DFT results

Crystal	System	Theory	Remark	N(E) within ~0.4 eV of EF [states/eV per atom]
güggenite (MgCu₂O₃)	+1% uniaxial strain along [100], other dimensions held	PBEsol	doubtful: the average over energy may be far from the value at the Fermi level itself, and can even change the other way	0.360